Calculated properties

At the RPBE level, diffusion of the interstitial C along the coherent interface of C54 TiSi2(001) with O-terminated α-quartz SiO2(0001) (supercell of 1:1 surface unit cells, 0.1° in-plane rotation, -2.9% and -3.4% strain applied to SiO$_{2}$, indexed with a < b < c) (remark: the same calculation in r2SCAN missed its lab check; an idealized interface) shows a ΔE$_{seg}$ (reference: same defect in bulk TiSi$_{2}$, negative = segregation favored) of -1.76 eV.
According to r²SCAN, diffusion of the pair of substitutional S and a vacancy on Si sites along the coincidence interface of C54 TiSi2(001) with Ru(0001) (matched at 1:3 surface cells, rotated by 29.9°, Ru strained by 2% and 1.4%, with a the shortest axis and c the longest) (remark: this method missed its lab check; an idealized interface) has a ΔE$_{seg}$ (reference: same defect in bulk TiSi$_{2}$, negative = segregation favored) of -0.31 eV.